First-principles data

With mBEEF, we obtain for Sr3CaO4 in Pm-3m (+1% uniaxial strain along [001]) a volume of 16.9 Å³ per atom.